Simulation summary

Formula	System	Functional	Remark	Log10 of the net rate per site in s⁻¹, ignoring competing reactions (150 °C)	Log10 of the net rate per site in s⁻¹, ignoring competing reactions (250 °C)	Log10 of the net rate per site in s⁻¹, ignoring competing reactions (350 °C)	Log10 of the net rate per site in s⁻¹, ignoring competing reactions (450 °C)
bare copper(110)	reaction Ru(EtCp)2 → C14H17Ru* + H* (by C-H scission; Ru(EtCp)2 = bis(ethylcyclopentadienyl)ruthenium), 1.08 nm² cell, gas at 10 Pa	transition-state theory on optB88-vdW//r2SCAN+rVV10	r2SCAN+rVV10 missed its lab check on sticking probabilities; assumes that the H is carried off; crowded by its periodic images	1.6	1.2	0.9	0.7